Simulation summary

OFR2 predicts that Mg2MoWN4 [C2/m] (remark: doubtful: it includes the strain energy of another functional's geometry) has an enthalpy of mixing ΔH_mix from the P63/mmc end members MgMoN2 and MgWN2 of -3.095 meV per atom.